First-principles data

free sheet of graphene, recoil ejection of C from the surface, kick along the outward normal to the C atom, which has 3 C-C bonds to the surface and is outermost, 3.91 nm² cell at 0 K, one trajectory after a recoil of 21.82 eV / r2SCAN molecular dynamics / maximum force opposing ejection of the C atom 10.58 eV/Å / height of the C atom above its initial position when the force peaks 0.98 Å / θ_exit (from the surface normal, as the C comes clear) 0 deg / surface-parallel component of the C kinetic energy at escape 0.00 eV / slab KE as C clears the surface 2.79 eV / maximum displacement magnitude among slab atoms when the C recoil has just cleared the surface 0.76 Å